First-principles data

Q: What does r2SCAN meta-GGA give for D022 NbPd3 (I4/mmm)?
A: The formation energy from the elements is -0.4 eV atom⁻¹.

Q: What does r2SCAN meta-GGA give for BaCd (Pm-3m)?
A: The DOS within ~0.2 eV of E_F is 0.734 states/eV per atom, the mean Fermi velocity ⟨v_F⟩ is 6.214 10⁵ m/s, the polarization-averaged intraband plasma energy is 4.596 eV and the orientation-averaged ρλ product is 15.81 10⁻¹⁶ Ω m².

Q: What does DFT (PBEsol) give for La2O2Se (P-3m1)?
A: The Voigt–Reuss–Hill shear modulus is 51.00 GPa, the aggregate Young's modulus Y (VRH) is 130.9 GPa, the elastic stiffness c11 is 160.3 GPa, the elastic stiffness c12 is 73.46 GPa, the elastic stiffness c13 is 68.24 GPa and the elastic stiffness c33 is 167.4 GPa.

Task: estimate the DFT (PBEsol) result for ordered Sn0.25Si0.75 (P-4m2) (-0.8% uniaxial strain along [100]).
Answer: calculated band gap 0.0 eV